Simulation summary

## MoReS4 [Cm]
PBE+D3(BJ) results
a-axis lattice constant: 12.15 Å
cell parameter along the b axis: 3.119 Å
length of lattice vector c: 5.461 Å
ρ: 6.661 g/cm3
average nearest-neighbor distance: 2.386 Å
angle between the a and c axes of the conventional cell: 98.73 °

## (110) PbSnO$_{3}$ surface [Cmcm], 9.3 Å slab
DFT (r2SCAN) results
specific surface energy: 0.90 J/m2

## Ba$_{2}$AgO$_{6}$I [Fm$\bar{3}$m], iodine-site tellurium (Te$_{\mathrm{I}}$), 1-in-4 replacement
DFT (PBE) results
remark: doubtful: it includes the strain energy of another functional's geometry
energy of substitution: -2.62 eV

## 6R-TaS$_{2}$, neutral interstitial hydrogen atom (H$_{\mathrm{i}}$), 24-atom host supercell
r2SCAN+rVV10 results
electronic DOS in a window of about ±0.4 eV centered on the Fermi energy: 0.412 states/eV per atom

## PdNi$_{3}$ [Pmmm]
MEAM (force field) results
volume per atom: 12.1 Å³/atom

## 4H-Ag
PBE+D4 results
computed band gap: 0.00 eV
experiment: Ag (Fm-3m): band gap 0 eV (a metal, no gap)

## (11$\bar{2}$0) GeSi$_{3}$C$_{3}$Sn surface [P3m1], 8.4 Å slab
DFT (PBEsol) results
specific surface energy: 1.13 J/m2

## AlAs, (110) thin film, approx. thickness 14 Å, Sb instead of the outermost As
DFT (PBE) results
E$_{vac}$ − E$_{VBM}$: 4.73 eV

## (10$\bar{1}$0) PtTe$_{2}$ surface [P$\bar{3}$m1], 3.5 Å slab
AM05 results
electron affinity: 4.23 eV

## (100) YScInN$_{3}$ surface [C2/m], 4.9 Å slab
DFT (r2SCAN) results
specific surface energy: 2.84 J/m2

## (110) fluorite-type LuH$_{2}$ surface [Fm$\bar{3}$m], 7.0 Å slab
DFT (PBEsol) results
film thickness (nucleus to nucleus): 5.465 Å
shortest nearest-neighbor distance: 2.024 Å

## NiCu3 [Pmmm], (110) surface, 4.2 Å film
DFT (r2SCAN) results
remark: doubtful: it includes the strain energy of another functional's geometry
specific surface energy: 1.72 J/m2

## cinnabar HgTe, neutral interstitial mercury (Hg$_{\mathrm{i}}$), biaxially strained by +2.25% in the (0001) plane, supercell of 24 atoms, tellurium-rich
r2SCAN+D4 results
remark: doubtful: it includes the strain energy of another functional's geometry
defect formation enthalpy ΔH$_{f}$: 1.89 eV

## MoPBr [P6$_{3}$mc], isolated sheet, 1L
optB88-vdW results
remark: doubtful
electron affinity: 5.91 eV

## Ta$_{6}$AuSb [Pm$\bar{3}$]
SevenNet-0 (machine-learned potential) results
remark: doubtful: the cell and its end members may not have kept one structure
E$_{mix}$ (ref. Ta$_{3}$Sb and Ta$_{3}$Au, both Pm$\bar{3}$n): -8.712 meV/atom

## (11$\bar{2}$0) BAlAsSb surface [P3m1], 3.8 Å slab
DFT (PBEsol) results
electron affinity: 4.39 eV

## CsCl-type ScRh, neutral rhodium monovacancy (V$_{\mathrm{Rh}}$), 32-atom host supercell
DFT (PBEsol) results
largest atomic spin magnetic moment: 0.029 Bohr magnetons

## NiAl$_{3}$ [Cmmm], neutral aluminum monovacancy (V$_{\mathrm{Al}}$) (next to 10 Al and 2 Ni), Ni-rich limit, 32-atom supercell
AM05 results
remark: doubtful: it includes the strain energy of another functional's geometry
defect formation enthalpy ΔH$_{f}$: 0.42 eV

## Li$_{5}$Mg [P$\bar{6}$2m]
SevenNet-0 (machine-learned potential) results
ΔE$_{f}$: -0.02 eV atom⁻¹

## (001) MnP-type PdSi surface [Pnma], 12.3 Å slab
WC results
electronic DOS in a window of about ±0.2 eV centered on the Fermi energy: 0.438 states/eV per atom

## (110) zinc-blende MgSe surface, 6.3 Å slab
PBE+D3(BJ) results
E$_{vac}$ − E$_{VBM}$: 5.92 eV

## (010) PdNiSi$_{2}$ surface [Pmc2$_{1}$], 11.9 Å slab
DFT (PBE) results
vacuum work function: 4.30 eV

## (010) LaYO$_{3}$ surface [P2$_{1}$/m], 5.7 Å slab
DFT (PBE) results
specific surface energy: 1.12 J/m2

## LiTi$_{3}$S$_{6}$ [P$\bar{3}$m1], titanium-site vanadium (site 1 of 2), 1-in-12 replacement
optB88-vdW results
electronic DOS in a window of about ±0.4 eV centered on the Fermi energy: 0.370 states/eV per atom
DOS spin polarization near E$_{F}$: 15.00 %
total spin magnetic moment of the cell: 2.183 Bohr magnetons
largest atomic spin magnetic moment: 1.657 Bohr magnetons